Simulation summary

Formula & Space group & Case & Functional & Result \\
\hline
monoclinic ZrO2 & P21/c & Ga on Zr's site next to Hf on Zr's site & r2SCAN meta-GGA & relative energy of the most stable configuration found at 4.56 Å separation (q = -1, closest pair set to zero) 0.01 eV \\
monoclinic HfO2 & P21/c & N on O's site next to Ta on Hf's site & r2SCAN meta-GGA & relative energy of the most stable configuration found at 4.6 Å separation (q = 0, closest pair set to zero) 0.40 eV; relative energy of the most stable configuration found at 4.92 Å separation (q = 0, closest pair set to zero) 0.43 eV \\